First-principles data

- BaZn(CO₃)F₂ in P6₃/m: Boltzmann equation in r2SCAN off-diagonal share of the lattice thermal conductivity at room temperature from r2SCAN Boltzmann transport 15.00 %, ratio of κL in the most conductive direction to that in the least conductive at room temperature (Boltzmann transport, r²SCAN) 1.09, κ_lat along the lowest-conductivity axis (T = 300 K, BTE, r²SCAN) 1.82 W/(m·K), mean relative phonon linewidth at room temperature (BTE, r2SCAN) 4.20 %, r²SCAN-calculated mean κph at room temperature 1.87 W/(m·K)
- BiGaO3 in Pcca: Boltzmann equation in r2SCAN off-diagonal share of the lattice thermal conductivity at room temperature from r2SCAN Boltzmann transport 15.50 %, ratio of κL in the most conductive direction to that in the least conductive at room temperature (Boltzmann transport, r²SCAN) 2.13, κ_lat along the lowest-conductivity axis (T = 300 K, BTE, r²SCAN) 1.88 W/(m·K), mean relative phonon linewidth at room temperature (BTE, r2SCAN) 2.81 %, r²SCAN-calculated mean κph at room temperature 2.98 W/(m·K)
- pyrite-type MgSe₂ in Pa3̄: Boltzmann equation in r2SCAN+rVV10 off-diagonal share of the lattice thermal conductivity at room temperature from r2SCAN Boltzmann transport 2.00 %, ratio of κL in the most conductive direction to that in the least conductive at room temperature (Boltzmann transport, r²SCAN) 1.00, κ_lat along the lowest-conductivity axis (T = 300 K, BTE, r²SCAN) 7.39 W/(m·K), mean relative phonon linewidth at room temperature (BTE, r2SCAN) 1.10 %, isotropic average of the lattice thermal conductivity tensor at room temperature (Boltzmann transport, r2SCAN meta-GGA) 7.39 W/(m·K)
- ZnInPSe in R3m: Boltzmann equation in r2SCAN off-diagonal share of the lattice thermal conductivity at room temperature from r2SCAN Boltzmann transport 0.48 %, ratio of κL in the most conductive direction to that in the least conductive at room temperature (Boltzmann transport, r²SCAN) 1.15, κ_lat along the lowest-conductivity axis (T = 300 K, BTE, r²SCAN) 13.44 W/(m·K), mean relative phonon linewidth at room temperature (BTE, r2SCAN) 0.77 %, isotropic average of the lattice thermal conductivity tensor at room temperature (Boltzmann transport, r2SCAN meta-GGA) 14.82 W/(m·K)